Zr2CoRh in P4/mmm, tetragonal by HSE06 (remark: without LO-TO splitting) => highest Γ-point phonon frequency 239 cm-1
Co4PdPt3 in I4/mmm, tetragonal by PBEsol+DMFT => largest persistent d-electron local moment in the paramagnet 1.547 Bohr magnetons, largest instantaneous d-shell moment m_inst 1.893 Bohr magnetons, mass enhancement m*/m 3.996
Mg4TaNbN6 in C2, monoclinic by HISS => calculated direct gap Eg,dir 3.838 eV
niobium disulfide in R-3m, rhombohedral, at 1 GPa by r2SCAN+D3(BJ) => D(E) averaged from about 0.2 eV below to about 0.2 eV above EF 0.602 states/eV per atom, average Fermi velocity 4.476 10⁵ m/s
SrAgP in P-6m2, hexagonal by SevenNet-0 (machine-learned potential) => c44 16.09 GPa, VRH Poisson's ratio 0.350, polycrystalline longitudinal elastic wave velocity vl 4.063 km s⁻¹, S-wave velocity of the polycrystalline material 1.949 km s⁻¹, θD from elastic constants 226.3 K
lithium peroxide in Immm, orthorhombic by r2SCAN => unit cell dimension a 3.049 angstrom, b lattice parameter 4.146 angstrom, c 5.322 angstrom, calculated density 2.264 g/cm3, mean distance to the closest neighbouring atom 1.756 angstrom, average nearest-neighbor distance around Li (CN = 6) 2.038 angstrom; vs measured: LiO (P63/mmc): density = 2.36 g/cm³ (given as specific gravity)
CoV in Pm-3m, cubic by PBEsol => ΔEf -0.08 eV/atom
Mg2LaAg2 in I4/mmm by PET-OMat-S (machine-learned potential) => ΔEf -0.26 eV/atom